{"formula": "Al₆AgAu", "sg": "P4/mmm", "xc": "WC", "remark": "doubtful: it includes the strain energy of another functional's geometry", "alloy formation enthalpy from the Pm-3m parent compounds Al₃Ag and Al₃Au [meV per atom]": 2.108}